Computed values

Q: What does DFT-PBEsol give for W2CSi in P-6m2?
A: The single-crystal elastic constant C13 is 207.0 GPa, the single-crystal elastic constant C33 is 595.1 GPa, the single-crystal elastic constant C44 is 238.4 GPa, the unscreened plasma energy averaged over polarisation directions is 4.216 eV, the Drude plasma frequency for light polarized in the basal plane is 3.652 eV and the Drude plasma energy ħω_p along the c axis is 5.164 eV.